Computed values

Compound & Space group & Theory & Average volume per atom [Å3/atom] \\
\hline
RbMg$_{4}$P$_{2}$Bi & R$\bar{3}$m, No. 166 & PBEsol & 26.6 \\